First-principles data

1. Sr3Pd3Si (space group P-1), neutral Sr vacancy (next to 5 Pd and 3 Si), 28-atom cell: AM05 DOS near EF (about ±0.4 eV) 0.455 states/eV per atom
2. As3Mo4P (space group #6), nickel on the arsenic site (site 1 of 3), 1/12 substitution: SevenNet-0 (machine-learned potential) substitution energy E_sub 1.69 eV
3. AsHfSbZr (space group #187): PET-OMat-S (machine-learned potential) incompressibility 109 GPa
4. BiInMgSn, (110) slab, ~7 Å thick, indexed on the ordered crystal's axes: HSE06 calculated E_gap 0.00 eV